DFT results

Formula, System, Theory, Remark, Result
AlH(CH₃)₂(ads) → AlH(CH₃)(ads) + CH₃(ads) on Al/Cu-terminated θ CuAl₂(101), -, RPBE//rev-vdW-DF2, it probably has a faster way to split, activation barrier from the adsorbed reactant 0.36 eV; energy of the transition state relative to the gas-phase reactant -0.40 eV
"SiH3(NMe2) adsorbed on hydroxylated monoclinic ZrO2(-111), with 2.3 terminal OH, 2.3 bridging OH and 2.3 H2O per nm²", "coverage 0.75 per nm², intact", r2SCAN+rVV10, -, net Bader charge on the adsorbate 0.26 e; vacuum level shift on adsorption -0.16 eV
In vacancy close to the In₀.₅Ga₀.₅As(110)/Al₂O₃ interface, "in In₀.₅Ga₀.₅As, 2.6 Å off interface 2, lower face (110) of In₀.₅Ga₀.₅As against Al₂O₃, bonded to 4 As", HISS, one site in one model; shallow levels aren't counted; includes a wider rearrangement of the stack; the defect moves or rebonds away from this site, stable charge across the gap of In0.5Ga0.5As -1 e
"Ge(OGeH₃)₂(OH)–OGeH₃ + H₃O⁺(aq) (Ge–O acid hydrolysis, GeO₂ cluster model)", "3 extra explicit H2O, [etchant] = 1 M, associative pathway", r2SCAN-D4/SMD//B3LYP-D4, "this method missed its lab check; probably too high, as the hydronium must stay beside the bond", "Gibbs energy barrier at 25 °C (largest rise from the reactants or any minimum reached first) 39.3 kJ/mol; log10 of the Eyring rate per bond in s⁻¹ (25 °C, 1 mol/L of etchant) 5.9"